First-principles data

## TiS₂ (P3̄m1, trigonal), P-for-S substitution, 1 of 18 replaced
PBE+D3(BJ) results
cell length a: 3.358 angstrom
cell length c: 5.442 angstrom
average nearest-neighbor distance at the 3-coordinate dopant site: 2.437 angstrom
change in average atomic volume: -1.360 %

## MgFeB₄ (112̄0) surface (P6/mmm, hexagonal), 6.0 Å slab
SevenNet-l3i5 (machine-learned potential) results
surface energy per unit area: 1.6 J/m^2

## Hf2TaNbC4 (C2/m)
PET-OMat-S (machine-learned potential) results
mean atomic volume: 12 Å³ per atom

## Cs2CdSeSO6 (R3m)
PBEsol results
Voigt–Reuss–Hill shear modulus: 18.36 GPa
E_Hill: 47.60 GPa
highest zone-center phonon frequency of the computed cell: 900.1 1/cm
formation energy referenced to the R3̄m phases of Cs₂CdSe₂O₆ and Cs₂CdS₂O₆: 1.956 meV atom⁻¹
Poisson's ratio νH in the Hill approximation: 0.296
polycrystalline longitudinal elastic wave velocity vl: 3.589 km/s